First-principles data

Crystal & Symmetry & Theory & Result \\
\hline
BaMg4In2 & P42/mnm & DFT-r2SCAN & density of states at the Fermi level 0.61 per eV per atom \\
tetragonal PdRhCaAs$_{2}$ & I$\bar{4}$m2 & DFT-r2SCAN & Rh 4d orbital occupancy per atom 8.5; mean energy of the filled rhodium 4d states measured from the Fermi level -2.64 eV; Pd 4d orbital occupancy per atom 9.3; mean energy of the filled palladium 4d states measured from the Fermi level -3.76 eV; As 4s orbital occupancy per atom 1.6; mean energy of the filled arsenic 4s states measured from the Fermi level -12.05 eV \\
Cs2YAgAt6 & Fm-3m & r2SCAN+rVV10 & principal component of the electric field gradient at the cesium site 0.00 ×10²¹ V/m²; principal component of the electric field gradient at the yttrium site 0.00 ×10²¹ V/m²; principal component of the electric field gradient at the silver site 0.00 ×10²¹ V/m²; principal component of the electric field gradient at the astatine site 50.9 ×10²¹ V/m²; EFG asymmetry parameter η at the At site 0.00 \\
tetragonal AuAgSr$_{4}$ & P4/mmm & DFT-r2SCAN & density of states at the Fermi level 0.82 per eV per atom \\
tetragonal GaCuTa & I4/mmm & DFT-r2SCAN & calculated energy gap 0.0 eV \\
cubic PdRhGe & F$\bar{4}$3m & DFT-r2SCAN & avg. Bader vol. (Rh) 17.7 Å³; avg. Bader vol. (Pd) 17.3 Å³; avg. Bader vol. (Ge) 12.4 Å³ \\
orthorhombic MoTiB & Cmcm & DFT-r2SCAN & worst-axis resistivity scaling figure of merit ρ$_{0}$ × λ 24.3 ×10⁻¹⁶ Ω m² \\
orthorhombic InKSe & Cmcm & r2SCAN+rVV10 shifted to the HSE06 gap & direct optical absorption onset E$_{onset}$ at 10 μm⁻¹ 0.74 eV; ideal PCE at 0.5 μm absorber thickness (direct transitions only) 17.6 % \\
orthorhombic SnY$_{6}$S$_{4}$ & Cmcm & DFT-r2SCAN & avg. Bader vol. (Y) 17.5 Å³; avg. Bader vol. (Sn) 43.8 Å³; avg. Bader vol. (S) 27.3 Å³ \\
tetragonal CuCo$_{2}$Zr & P4/mmm & DFT-r2SCAN & calculated energy gap 0.0 eV \\
monoclinic AcRhAs$_{2}$O$_{8}$ & C2/m & DFT-r2SCAN & electron effective mass along the b axis 0.87 m_e; electron effective mass m$_{e}$* at 4° to [10$\bar{1}$] 2.9 m_e \\
cubic Cr$_{2}$NiS$_{4}$ & Fd$\bar{3}$m & DFT-r2SCAN & interband ε$_{2}$ at 0.5 eV 19; interband ε$_{2}$ at 0.75 eV 7.6; interband ε$_{2}$ at 1 eV 4.8; interband ε$_{2}$ at 1.25 eV 6.2; interband ε$_{2}$ at 1.5 eV 4.4; interband ε$_{2}$ at 2 eV 5.6 \\
tetragonal PbCs$_{2}$Cl$_{2}$F$_{2}$ & I4/mmm & r2SCAN+rVV10 & energy above hull (E$_{hull}$) 29 meV/atom; cohesive energy 3.71 eV per atom; theoretical density 4.77 g/cm³; formation energy E$_{f}$ calculated with spin–orbit coupling (SOC) -2.371 eV per atom \\
monoclinic WLiNaF$_{6}$ & C2/c & r2SCAN+U & tungsten site moment 0.93 μ_B \\
monoclinic RhLa$_{3}$Si$_{3}$ & C2/m & DFT-r2SCAN & density of states at the Fermi level 0.45 per eV per atom \\
tetragonal MgLa$_{8}$ & I4/mmm & DFT-r2SCAN & hyperbolic window width 0.00 eV; average interband ε₂ between 800 and 2500 nm 65 \\